Crystal & Case & Method & Remark & Gibbs free energy of reaction at 25 °C [kJ mol⁻¹] \\
\hline
the aqueous reaction H2O + GeHF(SiH3)2 → GeHF(OH)(SiH3) + SiH4 & undissociated molecules at 1 mol/L in pure water, no explicit solvent & DLPNO-CCSD(T)/CBS//B3LYP-D4 plus ωB97M-V/SMD solvation & checked against only a few measurements & -28.5 \\